Simulation summary

Q: What does RPBE//rev-vdW-DF2 give for an adlayer of CH3C on Mo(111) (1.2 nm² cell)?
A: The mean formation energy per adsorbate at 8.3 per nm², against CH4(g) and H2(g) is 2.32 eV.

Q: What does rev-vdW-DF2 give for a Me-amd adlayer on Ru(10-15) (1.35 nm² cell, Me-amd: N,N'-dimethylacetamidinate) (remark: not checked against measurements; at best metastable in rev-vdW-DF2; a forced packing, past saturation)?
A: The adsorbate formation energy, averaged over all adsorbates at 5.9/nm², with respect to CH4(g), NH3(g) and H2(g) is 5.08 eV.